| Compound | System | Method | Remark | Activation entropy at 298 K and 1 bar relative to the separated reactants on the singlet surface [J/(mol K)] | Zero-point vibrational energy contribution to the enthalpy of activation from separated reactants along the singlet path [kJ/mol] |
|---|---|---|---|---|---|
| protolytic elimination of HF from SiF4 + HCOOH to form SiF3OCHO in the gas phase | - | ωB97X-D3(BJ) | - | -162.8 | -0.4 |
| the gas-phase reaction WF6 + Si(NH2)4 → W(NHSi(NH2)3)F5 + HF | second reactant: a molecular model of an amino group; surface modeled: silicon nitride | ωB97X-D3(BJ) | another of the model's groups binds in the highest saddle, which may lie too low | -184.7 | 2.3 |